1. CsCu3HfSe4 (P-43m): MACE-MPA-0 (machine-learned potential) average volume per atom 29 Å³/atom
2. CuAgBr₂ (R3m, No. 160): SevenNet-l3i5 (machine-learned potential) min. optical phonon freq. at Γ (imag. as negative) 24.72 cm⁻¹
3. NaLaTi2O6 (Amm2), +5.4% shear strain between [010] and [001]: r²SCAN electron band mass 0.88 m_0
4. Sn3PtS8 (P-3m1), on the lattice of Sn3PtSe8: rVV10 nearest-neighbor distance averaged over all atoms 2.640 angstrom, ⟨d⟩ from the S site to its 3 NNs 2.640 angstrom
5. TlKPb₂I₆ (P4/mmm, No. 123): PBEsol (remark: without LO-TO splitting) highest-frequency Γ mode without LO–TO splitting 123 cm⁻¹
6. PbSiAs₂ (R3m, No. 160), +1.5% biaxial strain parallel to (0001): LDA (remark: without LO-TO splitting) highest-frequency Γ mode without LO–TO splitting 433 cm⁻¹
7. dolomite-type SrB2SnO6 (R-3): PBE min. optical phonon freq. at Γ (imag. as negative) 114.9 cm⁻¹, average high-frequency dielectric constant 3.207, isotropically averaged refractive index n(λ → ∞) 1.791, linear birefringence (e-ray index minus o-ray index) -0.150
8. ordered PtGe₀.₂₅Si₀.₇₅ (Pm, No. 6), -2.4% biaxial strain parallel to (100): PBE longest Pt–neighbour distance in the first coordination sphere 3.153 angstrom, out-of-plane strain ε_⊥ for the (100) orientation 2.958 %